Computed values

CuAu-I ordered InGaAs2 [P-4m2], vacancy of In, an ordered alloy, in its lowest form at each charge / HSE06 (remark: not checked against measurements) / defect level E(0/-1) − E_v, hydrostatic strain with ΔV/V₀ = -1.5%: 0.041 eV / defect level E(0/-1) − E_v, hydrostatic strain with ΔV/V₀ = +1.5%: 0.151 eV / defect level E(0/-1) − E_v in the most stable orientation, uniaxially stressed to -1% strain along [100] in the tetragonal setting: 0.004 eV / defect level E(0/-1) − E_v in the most stable orientation, uniaxially stressed to +1% strain along [100] in the tetragonal setting: 0.118 eV